Simulation summary

- Ti4PtZn in P4/mmm, (110) surface, 8.8 Å film: PBEsol work function 4.26 eV
- MoSnSe₃Te in #156, Sb at the Te position, 1 in every 4 substituted: rVV10 density of states within about 0.4 eV of the Fermi level 0.385 states/eV per atom
- CuBeCsS₂ in #67, Ga at the Be position, 1 in every 8 substituted: HSE06 calculated widest gap near the Fermi level 2.649 eV, calculated gap between filled and empty levels 0.000 eV
- Fe₂Mn₅Cr in #139, neutral Fe antisite on the Mn site (next to 4 Fe and 8 Mn), 32-atom simulation cell, with respect to the elemental phases: r2SCAN+rVV10 (remark: doubtful: it includes the strain energy of another functional's geometry) formation energy -0.29 eV
- Fe₁₁Si₅ in #221, Mn at the Si position (site 1 of 3), 1 in every 10 substituted: PBEsol lattice constant a 5.510 Å, mean distance from the doped site to its 8 nearest neighbours 2.400 Å, change in volume per atom 0.428 %
- AuPd₂ in #15: EAM (force field) volume 15.5 Å³/atom
- Ni₅PdFeMn₃ in #25: PBEsol density of states within about 0.4 eV of the Fermi level 1.153 states/eV per atom, spin polarisation near the Fermi level 5.36 %, shear modulus (Hill average) 66.06 GPa, Young's modulus (Hill average) 173.9 GPa, highest zone-centre vibration of the computed cell 291.1 cm⁻¹, largest spin moment on one atom 3.278 μB
- In₂PSb in #38: PBEsol lattice constant a 17.41 Å, lattice constant b 5.761 Å, lattice constant c 5.853 Å, density 6.491 g/cm³, mean distance to the nearest neighbour 2.721 Å, shortest distance between two atoms 2.568 Å
- MnPd₂Te₄ in #141, Se at the Te position, 1 in every 16 substituted: HSE06 density of states within about 0.4 eV of the Fermi level 0.484 states/eV per atom, spin polarisation near the Fermi level -12.72 %, net spin moment of the cell 13.53 μB, largest spin moment on one atom 4.079 μB
- ZnY₄N₃ in #194, neutral Y vacancy (6-fold site), 48-atom supercell: r2SCAN+D3(BJ) density of states within about 0.4 eV of the Fermi level 0.381 states/eV per atom
- VAg₂KO₄ (100) in #121, 14.5 Å thin film: r2SCAN+D3(BJ)-ATM electron affinity 4.07 eV
- chalcopyrite copper gallium ditelluride, Hf at the Cu position, 1 in every 8 substituted: HSE06 calculated widest gap near the Fermi level 0.670 eV, calculated gap between filled and empty levels 0.000 eV, net spin moment of the cell 0.998 μB, largest spin moment on one atom 0.476 μB [measured: undoped CuGaTe2 (chalcopyrite, I-42d): band gap 1.24 eV (direct)]
- Fe₂V₃ (110) in #123, 8.1 Å thin film: r2SCAN+rVV10 (remark: doubtful) density of states within about 0.2 eV of the Fermi level 0.887 states/eV per atom, spin polarisation near the Fermi level -10.83 %, largest spin moment on one atom 2.652 μB
- Cd₃S₂Se in #43: r2SCAN+D4 formation energy -0.82 eV/atom
- CdMgO₂ (010) in #59, 9.0 Å thin film: r²SCAN surface energy 0.80 J/m2
- VZnInF₆ (112̄0) in #149, 8.0 Å thin film: HSE06 electron affinity 3.64 eV
- Ni2GeO4 in I41/amd, Pt substituting for Ni, 1 in 8: r²SCAN lattice constant a 5.913 Å, lattice constant c 8.214 Å, mean distance from the doped site to its 6 nearest neighbours 2.223 Å, change in volume per atom 3.115 %
- AlSc₂Si₂ in #127, neutral Si antisite on the Sc site, 30-atom simulation cell, with respect to the elemental phases: PBEsol formation energy 3.52 eV
- YZr5Zn6 in Immm, neutral Zr vacancy (site 1 of 3), 24-atom cell, from the pure elements: r²SCAN formation energy 2.06 eV
- PtTe in #166, P at the Pt position, 1 in every 14 substituted: r²SCAN density of states within about 0.4 eV of the Fermi level 0.461 states/eV per atom
- NiRh₂Ta (100) in #139, 7.7 Å thin film: AM05 work function 4.32 eV
- HfSnS4 in C2/m, Bi substituting for Sn, 1 in 6: r2SCAN+D3(BJ)-ATM substitution energy 1.18 eV
- KRbSe₅ in #8: LDA calculated smallest direct gap 1.020 eV
- AlB2PAs2 in Imm2, (100) surface, 7.0 Å film: PBEsol surface energy 1.11 J/m2
- NiCuSrP₂ in #119, Ag at the Ni position, 1 in every 5 substituted: mBEEF density of states within about 0.4 eV of the Fermi level 0.276 states/eV per atom
- CrScSr₃O₆ in #167: rSCAN (remark: not the ground state; doubtful: it includes the strain energy of another functional's geometry) formation energy -3.18 eV/atom
- Ga₃Ru₂Mg₃ in #189, neutral Ga antisite on the Mg site, 24-atom simulation cell, with respect to the elemental phases: PBEsol formation energy -0.12 eV
- InAg₂Sr₂, (101)-oriented slab, ca. 9 Å thick, in the ordered crystal's own setting, outermost Sr sites occupied by Ba: rev-vdW-DF2 work function 2.56 eV
- HfSeTe in Cm: HSE06+D3(BJ) (remark: doubtful) calculated smallest direct gap 0.476 eV
- AlGa₅InSb₇ in #8, Ge at the Sb position (site 4 of 7), 1 in every 21 substituted: mBEEF (remark: doubtful: it includes the strain energy of another functional's geometry) substitution energy 0.63 eV
- Al₂Au₃NiZr₂ in #156: HSE03 density of states within about 0.4 eV of the Fermi level 0.388 states/eV per atom
- Pd₂P in #36: r2SCAN+SOC density of states within about 0.4 eV of the Fermi level 0.339 states/eV per atom